1. Rh₂Si (Pnma), (101) face, outer planes as cut: Rh/Rh/Rh/Si at depths of 0.0/0.2/0.4/0.7 Å, number 2 by rising energy of 2 such terminations, which differ deeper down, axes: 5.5 × 3.9 × 7.4 Å: r²SCAN+rVV10//rev-vdW-DF2 (remark: not checked against measurements) surface energy (at mid-range chemical potentials) 3.19 J/m2
2. oxygen vacancy (V_O) close to the interface between amorphous HfO₂ and amorphous In₃GaZn₂O₈, 5.5 Å deep in the a-In₃GaZn₂O₈ layer measured from interface 2, bonded to 1 Ga, 1 In and 1 Zn: hybrid DFT (HSE06) (remark: one site in one model; shallow levels aren't counted; a nearby site is lower; a lower state of another sort isn't counted; a lower structure may be missing) stable charge across the gap of amorphous In3GaZn2O8 2 e
3. non-polar orthorhombic (Pbcn) HfO2 with Ce on 12.5% of the cation sites, with the dopants clustered on neighbouring sites, no applied stress or strain, modeled with a Hf₂₈Ce₄O₆₄ cell: DFT (PBEsol) shortest edge of the pseudocubic cell 4.994 Å, middle edge of the pseudocubic cell 5.218 Å, longest edge of the pseudocubic cell 5.667 Å
4. reaction Mo(PhEt)* + O* → Mo(cyclo[C(CHCH3)CHCHCHCHCH])* + OH* on Mo(110), PhEt: ethylbenzene: optB88-vdW//rev-vdW-DF2 (remark: the same calculation in rev-vdW-DF2 missed its lab check) activation barrier from the separately adsorbed reactants 1.33 eV
5. hydroxylated wurtzite ZnO(0001), with 5.6 bridging OH per nm², surface O atom (bonded to Zn, and to Si of the adsorbate; 0.1 Å above the adsorbate-free surface's top heavy atom) beside the adsorbed product of the step O-H* + SiMe3(NMe2) → O-SiMe3* + HNMe2, coverage 0.92 per nm²: r²SCAN on r²SCAN+rVV10 geometries (remark: the slab has an unscreened polarization field; the product may have lower forms) Bader charge of O (ground state) -1.50 e, Bader charge of O (with the core hole, counting its charge) -0.91 e
6. (101) surface of α-cristobalite SiO₂ with a single-silanol density of 4.9 nm⁻², O atom (in Cl2HHfO; bonded to H and Hf; accepting an H bond from O) of the adsorbed product of the step O-HfCl3* + H2O → O-HfCl2(OH)* + HCl (earlier: HfCl4 binds at O-H and loses Cl as HCl), adsorbate coverage of 0.61 per nm²: r²SCAN ΔSCF on r²SCAN+rVV10 geometries (remark: not checked against measurements; the product may have lower forms) core-level O 1s binding-energy shift (relative to O bonded to 2 H in gaseous H2O) -1.84 eV, initial-state part of the O 1s shift (relative to O bonded to 2 H in gaseous H2O) 0.73 eV, final-state (screening) part of the O 1s shift (relative to O bonded to 2 H in gaseous H2O) -2.57 eV
7. amorphous HfO2 with 6.7 OH per nm², Si atom (bonded to H and 3 C) of intact adsorbed SiHMe3, coverage 0.84 per nm²: r²SCAN ΔSCF on r²SCAN+rVV10 geometries (remark: not checked against measurements; one small patch, and a learned potential made the glass) core-level Si 2p3/2 binding-energy shift (relative to Si bonded to H and 3 C in gaseous SiHMe3) -0.57 eV, initial-state part of the Si 2p3/2 shift (relative to Si bonded to H and 3 C in gaseous SiHMe3) 0.63 eV, final-state (screening) part of the Si 2p3/2 shift (relative to Si bonded to H and 3 C in gaseous SiHMe3) -1.20 eV
8. dissociation of adsorbed RhCl(PF₃)₂ into adsorbed Rh(PF₃)₂ and Cl on H-precovered Rh(111) (5.1 H atoms per nm²), A = 1.57 nm²: optB88-vdW//rev-vdW-DF2 (remark: the same calculation in rev-vdW-DF2 missed its lab check on clean surfaces' barriers; it may split as it lands) activation barrier from the adsorbed reactant 0.10 eV
9. bare TiN(100), reaction [C6H5N]H* + Mo(NtBu)2(NMe2)2 → [C6H5N]Mo(NtBu)2(NMe2)* + HNMe2 (Mo(NtBu)2(NMe2)2 = bis(tert-butylimido)bis(dimethylamido)molybdenum) at a full inhibitor layer of aniline (bound by aniline → C6H6N* + ½ H2; 4.5 per nm²), less one molecule per cell,, 1.78 nm² cell: rev-vdW-DF2//r²SCAN+rVV10 (remark: not checked against measurements; an unconfirmed saddle) transition-state energy (relative to the separated reactants) 1.02 eV, activation barrier (from the adsorbed state) 1.65 eV
10. amorphous In-Zn-O with In:Zn = 1:3, random atom, non-defective: r²SCAN ΔSCF (remark: not checked against measurements; a learned potential made the glass) core-level In 3d binding-energy shift (relative to its element's mean in the defect-free film, mean over 8 sites) 0.01 eV, core-level In 3d binding-energy shift (relative to its element's mean in the defect-free film, lowest of 8 sites) -0.27 eV, core-level In 3d binding-energy shift (relative to its element's mean in the defect-free film, highest of 8 sites) 0.26 eV, scatter (1σ) of the core-level In 3d binding-energy shift (over 8 sites) 0.17 eV, core-level In 3d binding-energy shift (relative to its element's mean in the defect-free film, mean over the 3 sites where it's bonded to 5 O) -0.04 eV, core-level In 3d binding-energy shift (relative to its element's mean in the defect-free film, mean over the 5 sites where it's bonded to 6 O) 0.05 eV
11. pristine α-Al₂O₃(0001), I atom (bonded to Al of the surface) of reacted SiI4 (split into I3Si (on Al and O) and I (on Al)), adsorbate coverage of 0.73 per nm²: HSE06 ΔSCF on r²SCAN+rVV10 geometries (remark: not checked against measurements; other products may be lower) core-level I 3d5/2 binding-energy shift (relative to I bonded to Si in gaseous SiI4) -1.71 eV
12. amorphous In-Ga-Zn-O (In:Ga:Zn = 2:1:1), In atom (neighbours O at 2.07, 2.08, 2.12, 2.21, 2.29 and 2.41 Å; nearest metal In at 3.18 Å), no defects, quench #5: HSE06 ΔSCF on r²SCAN geometries (remark: not checked against measurements; a learned potential made the glass) core-level In 3d binding-energy shift (relative to its element's mean in the defect-free film) -0.22 eV